First-principles data

1. aminated monoclinic HfO2(001) surface carrying 3.8 μ-NH2 and 3.8 μ-OH groups per nm², etch step *Hf + *NH2 + HBr(g) → *Hf-Br + NH3(g) (HBr turning NH2 into NH3), A = 1.06 nm² per surface cell: r2SCAN+rVV10 (remark: the surface is metastable, as it has a lower form) Hf-Br distance of the newly formed bond in the product 2.72 Å